Simulation summary

crystal & symmetry & system & functional & remark & γ$_{surf}$ [J m-2] \\
\hline
zirconium palladium silicide Zr$_4$PdSi & P4/mcc, No. 124 & (110) facet & r2SCAN & - & 1.96 \\
calcium platinum phosphide Ca$_2$Pt$_8$P & Amm2, No. 38 & (131) facet & r2SCAN & - & 1.51 \\
D022 TaPd$_3$ & I4/mmm, No. 139 & (001) facet & r2SCAN & - & 2.14 \\
titanium niobium indium nitride Ti$_3$NbIn$_2$N$_2$ & P3m1, No. 156 & (10$\bar{1}$0) facet & r2SCAN & - & 1.53 \\
hafnium titanium oxide HfTi$_2$O$_6$ & C2/m, No. 12 & (11$\bar{2}$) facet & r2SCAN+rVV10 & perhaps lowered by a distortion & 1.22 \\
Nd$_3$Si$_6$N$_{11}$ & P4bm, No. 100 & (101) facet & r2SCAN & - & 2.17 \\
hafnium titanium oxide Hf$_2$TiO$_6$ & P2$_1$/c, No. 14 & (001) facet & r2SCAN & - & 1.35 \\
MnAgF4 & P2_1/c, #14 & (001) slab & r2SCAN+U & - & 0.46 \\
zirconium chromium silicide ZrCrSi & Pnma, No. 62 & (013) facet & r2SCAN & - & 2.12 \\
gallium aluminum nitride GaAl$_2$N$_3$ & Cmc2$_1$, No. 36 & (010) facet & r2SCAN & - & 2.23 \\
rock-salt tin(II) telluride & Fm$\bar{3}$m, No. 225 & (110) facet & r2SCAN & - & 0.24 \\
tungsten gallium carbide W$_2$GaC & P6$_3$/mmc, No. 194 & (10$\bar{1}$2) facet & r2SCAN & - & 1.89 \\
RbAu2Sb2 & C2/m & (20-1) surface & r2SCAN+rVV10 & - & 0.42 \\
yttrium gallium carbide Y$_3$GaC & Pm$\bar{3}$m, No. 221 & (100) facet & r2SCAN & - & 1.19 \\
scandium selenide Sc$_5$Se$_2$ & C2/c, No. 15 & (11$\bar{1}$) facet & r2SCAN & - & 1.02 \\
tungsten digermanide & P6$_2$22, No. 180 & (0001) facet & r2SCAN & - & 1.13 \\
barium thorium oxide Ba$_2$ThO$_4$ & Pbam, No. 55 & (111) facet & r2SCAN & - & 0.76 \\
Fe$_3$Al$_3$Sn$_2$ intermetallic & P$\bar{1}$, No. 2 & (10$\bar{1}$) facet & r2SCAN & - & 1.02 \\
CuZn3InS5 & Cm & (010) surface & r2SCAN & - & 0.53 \\
YNi2Ga & Pnma & (001) surface, no spin & r2SCAN+rVV10 & - & 1.69 \\
pyrite-type ruthenium(IV) oxide & - & (100) facet & r2SCAN & - & 1.75 \\
V$_4$Al$_5$ intermetallic & C2/m, No. 12 & (001) facet & r2SCAN & - & 1.81 \\
titanium ruthenium oxide TiRuO$_4$ & Cmmm, No. 65 & (010) facet & r2SCAN & - & 0.88 \\
TaW intermetallic & Cmmm, No. 65 & (110) facet & r2SCAN+rVV10 & - & 3.72 \\
yttrium nickel silicide YNi$_2$Si & Pnma, No. 62 & (101) facet, no spin & r2SCAN & - & 1.52 \\
ScHf intermetallic & P$\bar{6}$m2, No. 187 & (20$\bar{2}$3) facet & PBEsol & - & 1.69 \\
BaMg11 & I41/amd & (211) surface & r2SCAN & - & 0.77 \\
LaPdSn$_2$ intermetallic & Cmcm, No. 63 & (111) facet & r2SCAN & - & 0.88 \\
Ti$_2$Ni$_3$Zn intermetallic & P6$_3$/mmc, No. 194 & (0001) facet & r2SCAN & - & 1.97 \\
Co$_2$MnSn intermetallic & Fm$\bar{3}$m, No. 225 & (331) facet & r2SCAN & - & 1.96 \\
SrGa$_5$ intermetallic & P6/mmm, No. 191 & (11$\bar{2}$1) facet & r2SCAN+rVV10 & - & 0.69 \\
MgC20N2F28 & P-1 & (100) surface & r2SCAN+rVV10 & - & 0.14 \\